Computed values

- baddeleyite-type hafnia, Si substituting for Hf, charge +1, spin 1/2, about C1 symmetry, nucleus: Hf with 7 O at 2.05 to 2.23 Å, 2.19 Å from the atom with the most spin: r2SCAN on HSE06 geometries net spin on the atom (in its Voronoi cell) -0.005 electrons
- diamond cubic silicon (Fd-3m, No. 227), complex of a substitutional Al atom and a substitutional In atom, charge -1, spin 1/2, about C3v symmetry, nucleus: Si with 4 Si at 2.35 to 2.36 Å, 7.92 Å from the atom with the most spin, mean of 3 alike: HSE06 hybrid DFT net spin on the atom (in its Voronoi cell) 0.013 electrons, net s spin on the atom (in its PAW sphere) 0.001 electrons, net p spin on the atom (in its PAW sphere) 0.005 electrons, net d spin on the atom (in its PAW sphere) 0.001 electrons
- 4H-silicon carbide (P63mc, No. 186), complex of Mg substituting for Si and a H interstitial, 4H polytype, charge +1, spin 1, on the quasi-cubic site of Si, about Cs symmetry, nucleus: Si with 4 C at 1.87 to 1.89 Å, 1.87 Å from the atom with the most spin, mean of 2 alike: HSE06 hybrid DFT net spin on the atom (in its Voronoi cell) 0.008 electrons, net s spin on the atom (in its PAW sphere) -0.002 electrons, net p spin on the atom (in its PAW sphere) -0.003 electrons, net d spin on the atom (in its PAW sphere) 0.009 electrons
- beta-Si3N4 (P63/m), P on Si's site, charge -2, spin 1/2, about C1 symmetry, nucleus: Si with 4 N at 1.72 to 1.75 Å, 2.89 Å from the atom with the most spin, mean of 2 alike: r2SCAN on HSE06 geometries (remark: this charge is never the stable one) net spin on the atom (in its Voronoi cell) 0.013 electrons
- α-quartz silicon dioxide (P3221, No. 154), Fe substituting for Si, charge 0, spin 2, about C2 symmetry, nucleus: Si with 4 O at 1.60 to 1.62 Å, 3.2 Å from the atom with the most spin, mean of 2 alike: HSE06 hybrid DFT net spin on the atom (in its Voronoi cell) 0.014 electrons, net s spin on the atom (in its PAW sphere) 0.004 electrons, net p spin on the atom (in its PAW sphere) 0.007 electrons, net d spin on the atom (in its PAW sphere) 0.004 electrons
- α-aluminum oxide (R-3c, No. 167), complex of C substituting for Al and a native O interstitial, charge 0, spin 1/2, about C1 symmetry, nucleus: Al with 6 O at 1.80 to 2.02 Å, 1.86 Å from the atom with the most spin: r2SCAN on HSE06 geometries (remark: this charge is never the stable one) net spin on the atom (in its Voronoi cell) -0.004 electrons